crystal & symmetry & case & theory & remark & result \\
\hline
VIr8Ni2 & P-1 & Pd substituting for Ir (site 4 of 4), 1 in 24 & r2SCAN meta-GGA & - & cell length a 3.786 Å; unit-cell parameter b 5.998 Å; c-axis length 7.054 Å; average distance from the dopant site to its 12 nearest neighbors 2.698 Å; change in average atomic volume 0.074 % \\
Y2Ga4ScAlN8 & Amm2 & - & HSE06 hybrid DFT & - & E$_{form}$ -1.0 eV per atom \\
Pd2Sn & P-62m & (10-10) surface, 19.2 Å film & BEEF-vdW & - & average DOS within approximately ±0.2 eV of the Fermi level 0.314 states/eV per atom \\
CoPt$_2$Cu intermetallic & - & (110) surface slab, about 8 Å thick, with Al for the outermost Co & HSE06 hybrid DFT & - & calculated E$_{gap}$ 0.0 eV \\
PoBiBr & P3m1 & two-dimensional (2D) nanosheet, 2 layers & HSE06+D3(BJ) & doubtful & conduction band minimum below the vacuum level 3.7 eV \\
HfRhPdSn & F-43m & - & DFT (PBEsol) & without LO-TO splitting & highest-frequency Γ mode without LO–TO splitting 157 cm^-1 \\
LiSrP & P63/mmc & neutral P interstitial, 24-atom cell & DFT (PBEsol) & - & calculated maximum gap around the Fermi energy 0.863 eV; calculated ε(lowest unoccupied) − ε(highest occupied) 0.000 eV \\
cubic perovskite BaNbO$_3$ & Pm$\bar{3}$m & Ge dopant on a Nb site (GeNb), 7.14% Ge & DFT (PBEsol) & - & average DOS within approximately ±0.4 eV of the Fermi level 0.236 states/eV per atom \\
PdNiCu$_2$ intermetallic & R$\bar{3}$m & (10$\bar{1}$0) face, 4.5 Å film & WC & - & average DOS within approximately ±0.2 eV of the Fermi level 0.984 states/eV per atom; near-E$_F$ spin polarization -51.60 %; maximum local spin moment 0.668 Bohr magnetons \\
ordered In$_{0.6}$Ga$_{0.4}$As$_{0.8}$Sb$_{0.2}$ (11$\bar{2}$0) surface & R3m & 8.5 Å film & HISS & - & calculated direct band gap 1.757 eV \\
tantalum niobium carbide TaNb$_2$C$_2$ & R$\bar{3}$m & - & r2SCAN meta-GGA & - & average DOS within approximately ±0.4 eV of the Fermi level 0.376 states/eV per atom \\
ordered Cd$_{0.625}$Zn$_{0.375}$Se$_{0.75}$Te$_{0.25}$ & R3m & neutral Te self-interstitial (Te$_{i}$), 48-atom cell & HSE06 hybrid DFT & - & calculated maximum gap around the Fermi energy 0.751 eV; calculated ε(lowest unoccupied) − ε(highest occupied) 0.751 eV \\